First-principles data

## columbium [#229], Pt at a substitutional site (PtNb), on 1 of 32 sublattice sites
AM05 results
remark: doubtful: it includes the strain energy of another functional's geometry
substitution energy: -1.77 eV

## TiIrO4 [Pmn21], neutral O vacancy (next to 2 Ir and 1 Ti), 48-atom cell
r²SCAN+D3(BJ)-ATM results
remark: doubtful: the average over energy may be far from the value at the Fermi level itself, and can even change the other way
density of states within about 0.4 eV of the Fermi level: 0.315 states/eV per atom

## AgCu [P21/m], (001) surface, 6.0 Å film
r2SCAN meta-GGA results
density of states within about 0.2 eV of the Fermi level: 0.260 states/eV per atom

## YHOSe [#11], (010) surface plane, 9.9 Å thin film
HISS results
electron affinity: 1.80 eV

## Ag4PdCa5 [#123], (110) surface plane, 10.2 Å thin film
DFT (PBEsol) results
work function: 2.80 eV

## AlLaSi2 [#164], (11-20) surface plane, 8.3 Å thin film
r2SCAN meta-GGA results
calculated band gap: 0.00 eV

## moncheite (platinum ditelluride), Cd substitutional on Pt (CdPt), on 1 of 9 sublattice sites
SevenNet-l3i5 (machine-learned potential) results
substitution energy: 1.01 eV

## SrTe3 [#113], (100) surface plane, 11.6 Å thin film
DFT-LDA results
remark: doubtful: it includes the strain energy of another functional's geometry
surface energy: 0.30 J/m2